Computed values

## NbFeAl₂ (space group No. 123)
r2SCAN results
mean Nb Bader volume: 18.5 Å3
mean Fe Bader volume: 20.0 Å3
mean Al Bader volume: 9.3 Å3

## Li₂CoI₄ (space group No. 121)
r2SCAN+U+rVV10 results
mean Li Bader volume: 4.1 Å3
mean Co Bader volume: 15.6 Å3
mean I Bader volume: 53.8 Å3

## BaPb₃Te₄ (space group No. 65)
r2SCAN+rVV10 results
mean Ba Bader volume: 28.3 Å3
mean Pb Bader volume: 28.5 Å3
mean Te Bader volume: 44.5 Å3

## Ba₂LuCrO₆ (space group No. 225)
r2SCAN+U results
mean Ba Bader volume: 21.3 Å3
mean Lu Bader volume: 11.2 Å3
mean Cr Bader volume: 6.3 Å3
mean O Bader volume: 12.5 Å3